Compound	Space group	System	Theory	Remark	Result
rhombohedral CdZnTeSe	R3m	-	r2SCAN	-	largest principal value of the r2SCAN BTE lattice thermal conductivity tensor at 300 K 7.25 W/mK
AgIn5Se4S4	P-42m	-	HSE06 with spin-orbit coupling where it matters, averaged at 300 K, over all directions	-	⟨mh*⟩ (HSE06) 1.13 m₀
Mn5Al	Cmmm	-	r2SCAN	the magnetic order is undecided	net spin moment 0.3 μB/atom
rhombohedral Zn₃In₂Te₆	R3	-	r2SCAN	-	compression modulus 34 GPa
HgCd2Se2S	Cmc21	(110) surface	r2SCAN+rVV10	-	surface energy σ 0.4 J/m2
orthorhombic YMoO₃	Pnma	-	r2SCANh	-	enthalpy of formation -2.9 eV atom⁻¹
monoclinic Hf₃C₂O	C2/m	-	r2SCAN+rVV10	-	volumetric mass density 13.04 g/cm^3; atomisation energy per atom 8.11 eV atom⁻¹; density of states at the Fermi level 0.24 per eV per atom
rhombohedral TlLaSe₂	R-3m	-	r2SCAN	-	modulus of elasticity in shear 20 GPa; Young's modulus E 52 GPa
Ni3Te2	P21/m	-	r2SCAN+rVV10	-	net spin moment 0.1 μB/atom
tetragonal Cu₂InGaS₄	I-4	-	r2SCAN	-	aa component of the lattice thermal conductivity tensor at 300 K (BTE with r2SCAN force constants) 8.14 W/mK; b-axis κl at T = 300 K obtained by solving the BTE with the r²SCAN functional 8.14 W/mK; lattice thermal conductivity along the c axis at 300 K (BTE, r2SCAN) 7.99 W/mK; MFP below which phonons contribute 50% of κ_lat at 300 K (r²SCAN, BTE) 178.9 nm; average LTC at 300 K excluding isotope scattering, from r2SCAN Boltzmann transport calculations 8.13 W/mK; four-phonon contribution to the total scattering rate of heat-carrying phonons at 300 K (BTE, r2SCAN) 15.3 %
monoclinic Ti₂CuSi₂	C2/m	-	r2SCAN	-	enthalpy of formation -0.6 eV atom⁻¹
tetragonal BeAl₂SiN₄	I-4	-	HSE06	-	calculated band gap Eg 4.7 eV